Computed values

| Formula | Symmetry | Method | Average Bader volume of Cs [Å³] | Average Bader volume of Hg [Å³] | Average Bader volume of Mn [Å³] | Average Bader volume of Br [Å³] |
|---|---|---|---|---|---|---|
| cesium mercury manganese bromide (CsHg2MnBr8) | P-1 | r2SCAN+U+rVV10 | 37.8 | 24.2 | 10.8 | 34.7 |